First-principles data

1. gas-phase reaction P(NHMe)3 → P(NHMe)2 + NHMe: a collision-limit estimate on PBE0-D3(BJ) (remark: not checked against measurements) log10 of an upper bound on the high-pressure rate constant in s⁻¹ at 200 °C -14.0, log10 of an upper bound on the high-pressure rate constant in s⁻¹ at 300 °C -8.2, log10 of an upper bound on the high-pressure rate constant in s⁻¹ at 400 °C -4.0
2. gas-phase reaction Ir(mmp)3 → Ir(mmp)2 + mmp, mmp: 1-methoxy-2-methyl-2-propoxo: a collision-limit estimate on ωB97M(2)//PBE0-D3(BJ) (remark: not checked against measurements) log10 of an upper bound on the high-pressure rate constant in s⁻¹ at 200 °C -6.2, log10 of an upper bound on the high-pressure rate constant in s⁻¹ at 300 °C -1.3, log10 of an upper bound on the high-pressure rate constant in s⁻¹ at 400 °C 2.1
3. gas-phase reaction [TaF5]2 → 2 TaF5: a collision-limit estimate on ωB97M-V//PBE0-D3(BJ) (remark: not checked against measurements) log10 of an upper bound on the high-pressure rate constant in s⁻¹ at 200 °C 6.5, log10 of an upper bound on the high-pressure rate constant in s⁻¹ at 300 °C 8.6, log10 of an upper bound on the high-pressure rate constant in s⁻¹ at 400 °C 10.1
4. gas-phase reaction BiMe2F → BiMe2 + F: a collision-limit estimate on PBE0-D3(BJ) (remark: not checked against measurements) log10 of an upper bound on the high-pressure rate constant in s⁻¹ at 200 °C -28.6, log10 of an upper bound on the high-pressure rate constant in s⁻¹ at 300 °C -20.7, log10 of an upper bound on the high-pressure rate constant in s⁻¹ at 400 °C -15.2
5. the gas-phase reaction SiMe3(NEtMe) → SiMe2(NEtMe) + Me: a collision-limit estimate on r2SCAN-D4//PBE0-D3(BJ) (remark: not checked against measurements) log10 of an upper bound on the high-pressure rate constant in s⁻¹ at 200 °C -19.5, log10 of an upper bound on the high-pressure rate constant in s⁻¹ at 300 °C -12.9, log10 of an upper bound on the high-pressure rate constant in s⁻¹ at 400 °C -8.2
6. gas-phase reaction TaO(OiPr)3 → TaO(OiPr)2 + OiPr: a collision-limit estimate on ωB97M-V//PBE0-D3(BJ) (remark: not checked against measurements) log10 of an upper bound on the high-pressure rate constant in s⁻¹ at 200 °C -32.7, log10 of an upper bound on the high-pressure rate constant in s⁻¹ at 300 °C -23.3, log10 of an upper bound on the high-pressure rate constant in s⁻¹ at 400 °C -16.7
7. gas-phase reaction HfCl3(NH2) → HfCl3 + NH2: a collision-limit estimate on PBE0-D3(BJ) (remark: not checked against measurements) log10 of an upper bound on the high-pressure rate constant in s⁻¹ at 200 °C -30.8, log10 of an upper bound on the high-pressure rate constant in s⁻¹ at 300 °C -22.5, log10 of an upper bound on the high-pressure rate constant in s⁻¹ at 400 °C -16.7
8. gas-phase reaction Fe(CO)4(thf) → Fe(CO)4 + THF, thf: tetrahydrofuran: a collision-limit estimate on PBE0-D3(BJ) (remark: not checked against measurements; a ground state's spin is unsure; at the collision or kT/h limit) log10 of an upper bound on the high-pressure rate constant in s⁻¹ at 200 °C 13.0, log10 of an upper bound on the high-pressure rate constant in s⁻¹ at 300 °C 13.1, log10 of an upper bound on the high-pressure rate constant in s⁻¹ at 400 °C 13.1